Calculated properties

tetragonal RuPt2Ni2Al5 (P4mm, #99) / DFT (r2SCAN) / lattice parameter a 3.002 Å / length of lattice vector c 14.56 Å
MgRh2Pt (P4/mmm), Cu substituting for Rh, 1 in 16 / DFT (r2SCAN) / lattice parameter a 3.859 Å / length of lattice vector c 3.887 Å / average nearest-neighbor distance at the 12-coordinate dopant site 2.728 Å / ΔV_atom/V_atom -0.283 %
tetragonal Hf3Ge2 (P4/mbm, #127) / DFT (r2SCAN) / lattice parameter a 7.111 Å / length of lattice vector c 3.708 Å; vs measured: a = 7.06, c = 3.72 Å (U3Si2 type)
monoclinic ordered GaP0.25Sb0.75 (Cm, #8) / DFT (r2SCAN) / lattice parameter a 7.312 Å / lattice constant b 4.227 Å / length of lattice vector c 14.01 Å / density 5.258 g/cm^3 / average distance from each atom to its closest neighbor 2.539 Å / mean nearest-neighbour (NN) distance of gallium for a coordination number of 4 2.589 Å